Simulation summary

a Si dangling bond (backed by two Si and one O) near the interface of HfO2 on Si(001), 0.4 Å into the Si from interface 1, the upper (001) face of Si against HfO2, total charge 0, reaction: Si• + HCl → Si-Cl + H by HISS (remark: one path at one site in one model; the released atom ends up bonded, not free; an end point may not be fully relaxed; more than one step, with one saddle converged; r2SCAN's zero-point terms may not suit the hybrids; not checked against measurements) -> energy of the transition state relative to the neutral dangling bond alone and HCl in the gas 1.34 eV